Simulation summary

1. KSrZrNbO6 [P4/nmm], +1.5% biaxial strain in the (001) plane: PBEsol (remark: doubtful) hole effective mass (harmonic mean over directions) 1.610 m_0
2. Al5PAs4 [R3m, No. 160]: PET-MAD-S 1.6 (machine-learned potential) (remark: without LO-TO splitting) ω_max(Γ) 442 cm^-1
3. WMoSe2Te2 [P-6m2, No. 187]: r2SCAN+D3(BJ) E_form -0.39 eV per atom
4. Zr2CN [C2/m, No. 12], -2.4% strain applied along the [010] axis: MACE-MPA-0 (machine-learned potential) volume per atom 12.5 Å³/atom
5. Sr2BiTaO6 [Amm2, No. 38], external pressure of 1.5 GPa: PBEsol computed energy band gap 1.19 eV
6. Sn2CGe [P-4m2, No. 115]: LAK density of states within about 0.2 eV of the Fermi energy 0.093 states/eV per atom
7. WMoSi4 [P2], +1.5% uniaxial strain along [100]: PBEsol first-shell Si bond distance (max.) 2.701 angstrom, average strain perpendicular to the loading direction -0.280 %
8. SnSiGeO6 [P2, No. 3], external pressure of 4 GPa: LDA volume per atom 16.0 Å³/atom